Compound  Case  Theory  Remark  Transition level above valence band of amorphous InGaZnO4 (+6/+4) [eV]
substitutional C on the O site near the a-SiO2/a-InGaZnO4 interface, model 2  3.4 Å into the amorphous InGaZnO4 from interface 2  r2SCAN meta-GGA  one site in one model; the glass itself may hold the carrier; includes a wider rearrangement of the stack; an unsure charge correction; its depth differs with its charge; the same calculation in HSE06 missed its lab check  1.44